DFT results

| Formula | Symmetry | Case | Theory | Remark | Result |
|---|---|---|---|---|---|
| rhombohedral Ag$_6$TeS$_6$ | #166 | - | DFT (PBEsol) | - | E$_{form}$ 0.02 eV atom⁻¹ |
| tetragonal Mn$_3$Ge | #139 | biaxially strained by +0.5% in the (100) plane | PBEsol+DMFT | not the ground state | maximum long-time d-shell magnetic moment in the paramagnetic phase 2.023 Bohr magnetons; largest equal-time local magnetic moment of any d shell 2.635 Bohr magnetons |